DFT results

| Formula | Symmetry | Case | Theory | Result |
|---|---|---|---|---|
| KBaPdTaO6 | P6_3mc | - | r²SCAN+rVV10 | magnetization M 0.00 μ_B/atom |
| CuInSe2 | P4/m | - | r²SCAN+rVV10 | magnetization M 0.00 μ_B/atom |
| (0001)-oriented Li2VB4 surface | R-3m | slab: large | r²SCAN | DFT-r2SCAN adsorption energy of atomic hydrogen -0.33 eV; *CH3 adsorption energy ΔE from r2SCAN 0.39 eV; r²SCAN adsorption energy difference ΔE_H − ΔE_CH3 -0.72 eV |
| Sc2Zr2Mn3Fe3Ru2 | P-6m2 | - | r²SCAN | theoretical bandgap energy 0.00 eV |
| Cd14SnTe16 | I-42m | - | r²SCAN+rVV10 | theoretical density 5.69 g/cm3; energy relative to competing phases 90 meV/atom; atomization energy per atom 2.40 eV/atom |
| ScHfN2 | P4/nmm | (001) surface, sites: 1 | RPA, on RPBE's structures | ΔE_ads of CO at the RPA level -0.48 eV |
| Cu2O3 | Fdd2 | - | r²SCAN+U+rVV10 | V/N 9.7 Å³ per atom |
| (001)-oriented FeO surface | P-1 | - | r²SCAN+U+rVV10 | E_surf 1.13 J m⁻² |
| LaAc2GaN3 | Cmc2_1 | - | r²SCAN | V/N 20.2 Å³ per atom |
| CuAuAl2O4 | R-3m | - | HSE | theoretical bandgap energy 2.24 eV |
| Pd33Se4 | P4/mmm | - | r²SCAN+rVV10 | V/N 15.3 Å³ per atom |
| Ag8Mn7ThF48 | P-1 | - | r²SCAN+U | maximum on-site magnetic moment 2.49 Bohr magnetons; net magnetization 0.18 T; ferromagnetic stabilization energy relative to the lowest competing magnetic order -15 meV per magnetic atom |